Calculated properties

[HSE06 on r²SCAN geometries] amorphous indium gallium zinc oxide with an atomic ratio of In:Ga:Zn = 3:2:1, In atom (neighbours O at 2.04, 2.08, 2.11 and 2.13 Å; nearest metal Ga at 3.24 Å; 5.83 Å from the defect) at an O vacancy (charge +1; the missing O was bonded to 1 In, 1 Ga and 1 Zn; nearest metals In at 2.2 Å, Ga at 2.5 Å, Zn at 2.6 Å, Zn at 2.7 Å and In at 3.4 Å) (remark: not checked against measurements; a learned potential made the glass; it may ionize in a larger cell; this method's Ga and In couplings were 30 to 70% too small in two measured radicals; the isotropic part lacks core polarization; this form is never the stable one in HSE06): a_iso(¹¹⁵In) = 178 MHz, A_min(¹¹⁵In) (hyperfine principal value of smallest magnitude) = 177 MHz, ¹¹⁵In hyperfine interaction along the principal axis of second-strongest coupling = 178 MHz, ¹¹⁵In A-tensor principal value (largest by absolute value) = 180 MHz
[r²SCAN] bixbyite indium oxide, substitutional vanadium impurity at the In site, in its lowest form at each charge (remark: the supercell may bias an open shell's anisotropy; not checked against measurements): P_min (q = 0), lowest principal value of the elastic dipole tensor P_ij (P > 0 for expansion) = -7.6 eV, intermediate eigenvalue of the elastic dipole tensor in charge state 0 (positive for lattice expansion) = -7.5 eV, maximum eigenvalue of the elastic dipole tensor P_ij for q = 0 (positive = expansive) = -7.3 eV
[PBEsol] TiO₂:La,H (rutile, 2 La_Ti + 2 H_i in 8 f.u.), lowest arrangement found, stress-free, space group P1, the ideal rutile cell's axes a ≤ b (remark: not checked against measurements; the rutile cell is probably only metastable; the rutile cell is partly reconstructed): length of lattice vector a = 5.086 Å, unit-cell dimension b = 5.417 Å, c = 3.028 Å, volume per formula unit = 39.99 Å³, maximum deviation of the cell angles from 90° = 15.5 °
[r²SCAN+rVV10] rock salt Al0.67Sc0.33N with Be on 6.25% of the cation sites and compensating vacancies on 2.08% of the N sites, stress-free, one quasi-random Al29Sc16Be3N47 cell: V/N_cation = 18.72 Å³
[rev-vdW-DF2] surface species SiOCH(CH₂N(CH₃)₂)(CH₃) on mixed-terminated (Ni/Si) NiSi(111): shortest N–Si bond length between adsorbate and surface = 2.09 Å, minimum Si-Si bond length between adsorbate and surface = 2.37 Å, shortest Si–Ni bond length between adsorbate and surface = 2.56 Å, d_max(C-C) within the adsorbate = 1.54 Å, r_max(C–N), adsorbate-internal bonds = 1.51 Å, C-O bond length of the adsorbed species = 1.44 Å
[binary-encounter-Bethe (BEB) theory on Hartree-Fock orbitals with an ωB97M-V threshold] gaseous HfEt(NMe2)2, name: bis(dimethylamido)(ethyl)hafnium (remark: not checked against measurements; Hartree-Fock's electronic state may differ from DFT's): maximum total electron ionization cross section σ_max = 26.3 Å², energy of the electron-impact ionisation cross-section maximum = 72 eV
[harmonic transition-state theory on RPBE//rev-vdW-DF2] breakup of surface-bound SiHF₃ into surface-bound SiF₃ and H fragments on (021)-oriented, Si-terminated C49 TiSi₂ (crystal axes chosen so that a < c < b) (remark: the saddle is mainly another motion than the bond's breaking): 200 °C forward rate constant, log10(k/s⁻¹) = 6.4, 300 °C forward rate constant, log10(k/s⁻¹) = 7.3, 400 °C forward rate constant, log10(k/s⁻¹) = 7.9, lg(k_rev/s⁻¹) at 300 °C, site-normalised, unit coverages = 4.1, log10 of the probability of reaction per surface impingement from the gas at 300 °C = -8.6
[HSE06 on r²SCAN geometries] amorphous indium gallium zinc oxide with an atomic ratio of In:Ga:Zn = 3:1:2, O atom (neighbours Zn at 1.89 Å (which has 4 O), In at 2.06 Å (5 O), In at 2.14 Å (5 O), In at 2.52 Å (6 O); 3.4 Å from the defect) at an O vacancy (charge 0; the missing O was bonded to 2 In, 1 Ga and 1 Zn; nearest metals In at 1.5 Å, In at 1.7 Å, Ga at 2.3 Å, Zn at 2.9 Å and Ga at 3.4 Å) (remark: such values missed their lab check; a learned potential made the glass; includes a lasting rearrangement of the glass; the sign means little, as η is near 1): NQCC C_Q for ¹⁷O = -2.44 MHz, quadrupolar asymmetry parameter η_Q = 0.94
[transition-state theory on PBEsol] single Cu adatom at a B-type step on Cu(111) with Ru in every other edge site (remark: the same calculation in r2SCAN+rVV10 missed its lab check on barriers; the added element's arrangement is assumed): downhill hop rate across the step edge, per path, 25 °C = 780000 s⁻¹, downhill hop rate across the step edge, per path, 100 °C = 1.5e+07 s⁻¹, downhill hop rate across the step edge, per path, 250 °C = 4.6e+08 s⁻¹, downhill hop rate across the step edge, per path, 400 °C = 3e+09 s⁻¹
[ωB97M-V//ωB97X-D3(BJ)] gaseous Al2Cl6, name: aluminium trichloride dimer: vertical ionization energy = 11.82 eV, adiabatic ionization energy (AIE) = 10.92 eV
[PBE0-D3(BJ)] gas-phase reaction Hf(NMe2)3 → Hf(NMe2)2 + NMe2 (remark: not checked against measurements): BDE at 298 K = 356.1 kJ/mol, entropy change of the reaction at 298 K and 1 bar = 174 J/(mol K)
[r²SCAN + T-matrix and Boltzmann transport] alpha-alumina, substitutional In impurity at the Al site, charge -2, In relaxed off the site, no free-carrier scattering, 1e20 defects/cm³ (remark: this method missed its lab check on dopants that give free carriers; the defect's scattering is probably a little low): average inverse relaxation time for phonon-defect scattering at 2 THz (force-constant change ΔK only) = 1.6 ns⁻¹, average inverse relaxation time for phonon-defect scattering at 3 THz (force-constant change ΔK only) = 7.7 ns⁻¹, average inverse relaxation time for phonon-defect scattering at 4 THz (force-constant change ΔK only) = 24 ns⁻¹, average inverse relaxation time for phonon-defect scattering at 6 THz (force-constant change ΔK only) = 250 ns⁻¹, average inverse relaxation time for phonon-defect scattering at 8 THz (force-constant change ΔK only) = 220 ns⁻¹, average inverse relaxation time for phonon-defect scattering at 12 THz (force-constant change ΔK only) = 270 ns⁻¹